DFT results

When a free-standing 2D crystal of SbNbSe₄ (space group P2/m, no. 10) (2-layer stack) is calculated with rVV10, the N(E) within ~0.2 eV of EF is 0.194 states/eV per atom.

We ran PBEsol on TiAu₂ (space group I4/mmm, no. 139) and found that its N(E) within ~0.2 eV of EF is 0.620 states/eV per atom, its mean Fermi velocity ⟨vF⟩ is 2.043 10⁵ m/s, its spin polarisation in the vicinity of the Fermi level is 30.09 % and its maximum atom-resolved spin moment is 0.223 μ_B.

When the (0001) surface of hcp cadmium (thickness t = 13.2 Å) is calculated with PBE (remark: doubtful: the k-mesh, or the interpolation on it, may be too coarse), the N(E) within ~0.2 eV of EF is 0.296 states/eV per atom.

When a (101)-cut slab of NiFe (~10 Å thick ({111} of the parent cubic lattice), outermost Fe replaced by Al) is calculated with PBEsol, the N(E) within ~0.2 eV of EF is 0.713 states/eV per atom, the spin polarisation in the vicinity of the Fermi level is -25.70 % and the maximum atom-resolved spin moment is 2.492 μ_B.

We ran PBE on a (001)-cut slab of ScSe (scandium monoselenide) (approximately 8 Å thick, with Pb on the outermost Sc sites) and found that its N(E) within ~0.2 eV of EF is 0.521 states/eV per atom.

When the (101̄0) surface of ZrN (zirconium nitride) (space group P6₃/mmc, no. 194) (thickness t = 5.5 Å) is calculated with WC, the N(E) within ~0.2 eV of EF is 0.231 states/eV per atom.

We ran PBEsol on the (101̄1) surface of Ni3Sn-type Mg₃Cd (thickness t = 7.4 Å) (remark: doubtful) and found that its N(E) within ~0.2 eV of EF is 0.429 states/eV per atom.

When the (101̄0) surface of NiZnSn₂ (space group P3̄m1, no. 164) (thickness t = 14.4 Å) is calculated with r2SCAN, the N(E) within ~0.2 eV of EF is 0.404 states/eV per atom.

When the (112̄0) surface of WC-type niobium nitride (space group P6̄m2, no. 187) (thickness t = 8.8 Å) is calculated with rVV10, the N(E) within ~0.2 eV of EF is 0.553 states/eV per atom.

We ran PBE on the (001) surface of FeB (iron monoboride) (space group Cmcm, no. 63) (thickness t = 4.4 Å) and found that its N(E) within ~0.2 eV of EF is 0.854 states/eV per atom, its spin polarisation in the vicinity of the Fermi level is -49.30 % and its maximum atom-resolved spin moment is 1.681 μ_B.

We ran r2SCAN on the (110) surface of NbRh (space group P4/mmm, no. 123) (thickness t = 6.0 Å) and found that its N(E) within ~0.2 eV of EF is 1.004 states/eV per atom.

When the (110) surface of ScTaGe4 (space group F222) (4.4 Å film) is calculated with WC, the N(E) within ~0.2 eV of EF is 0.600 states/eV per atom.

We ran vdW-DF-C09 on TiMoN (space group I4₁md, no. 109) and found that its N(E) within ~0.2 eV of EF is 0.818 states/eV per atom.

When the (110) surface of CoPt₂Ni (space group Pmmm, no. 47) (thickness t = 8.6 Å) is calculated with PBEsol, the N(E) within ~0.2 eV of EF is 1.175 states/eV per atom, the spin polarisation in the vicinity of the Fermi level is -59.13 % and the maximum atom-resolved spin moment is 2.041 μ_B.

When a (010)-cut slab of NiCu₂ (approximately 7 Å thick, with Au on the outermost Cu sites) is calculated with PBE (remark: doubtful), the N(E) within ~0.2 eV of EF is 0.828 states/eV per atom.

When the (001) surface of Pd (palladium) (thickness t = 5.9 Å) is calculated with r2SCAN, the N(E) within ~0.2 eV of EF is 2.126 states/eV per atom.

We ran LDA on the (001) surface of rock-salt ZrC (space group Fm-3m) (11.7 Å film) and found that its N(E) within ~0.2 eV of EF is 0.181 states/eV per atom.

We ran PBEsol on the (0001) surface of BaPb₃ (space group R3̄m, no. 166) (thickness t = 5.7 Å) and found that its N(E) within ~0.2 eV of EF is 0.463 states/eV per atom.

When a (010)-cut slab of WMo (~9 Å thick ({110} of the parent cubic lattice), outermost Mo replaced by Nb) is calculated with LDA, the N(E) within ~0.2 eV of EF is 0.710 states/eV per atom.

We ran r2SCAN on the (010) surface of Ta₃WMo₂ (space group Amm2, no. 38) (thickness t = 6.4 Å) and found that its N(E) within ~0.2 eV of EF is 1.096 states/eV per atom.

We ran RPBE on WMoGeSi₃ (space group Amm2, no. 38) (remark: doubtful) and found that its N(E) within ~0.2 eV of EF is 0.097 states/eV per atom.

We ran r2SCAN on the (0001) surface of hcp lutetium (thickness t = 5.5 Å) and found that its N(E) within ~0.2 eV of EF is 2.435 states/eV per atom.

When Ag₂In₃ (space group P3̄m1, no. 164) is calculated with PBEsol, the N(E) within ~0.2 eV of EF is 0.393 states/eV per atom.

When NbS2 (space group P42/mnm) is calculated with PBEsol, the N(E) within ~0.2 eV of EF is 0.503 states/eV per atom.

We ran r2SCAN on Hg₃Li (space group P6₃/mmc, no. 194) and found that its N(E) within ~0.2 eV of EF is 0.276 states/eV per atom.

We ran PBE on the (010) surface of TaNbW₂O₈ (space group Cmmm, no. 65) (thickness t = 7.0 Å) and found that its N(E) within ~0.2 eV of EF is 0.322 states/eV per atom.

We ran r2SCAN on the (110) surface of Hf2ZrCN2 (space group I4mm) (9.1 Å film) and found that its N(E) within ~0.2 eV of EF is 0.189 states/eV per atom.

We ran PBEsol on EuS (europium sulfide) (space group Fm3̄m, no. 225) (remark: doubtful) and found that its N(E) within ~0.2 eV of EF is 0.804 states/eV per atom and its spin polarisation in the vicinity of the Fermi level is 81.65 %.

We ran PBEsol on a (001)-cut slab of NiGe (nickel germanide) (approximately 12 Å thick, with Al on the outermost Ge sites) and found that its N(E) within ~0.2 eV of EF is 0.326 states/eV per atom.

When TiNbC2 (space group R-3m) is calculated with PBEsol, the N(E) within ~0.2 eV of EF is 0.312 states/eV per atom and the mean Fermi velocity ⟨vF⟩ is 6.248 10⁵ m/s.

We ran PBE on the (101) surface of SrFe₂As₂ (Sr-122) (space group I4/mmm, no. 139) (thickness t = 7.5 Å) (remark: doubtful) and found that its N(E) within ~0.2 eV of EF is 0.899 states/eV per atom.

When a (001)-cut slab of GaAl₂ (~9 Å thick ({111} of the parent cubic lattice), outermost Al replaced by Sn) is calculated with WC, the N(E) within ~0.2 eV of EF is 0.514 states/eV per atom.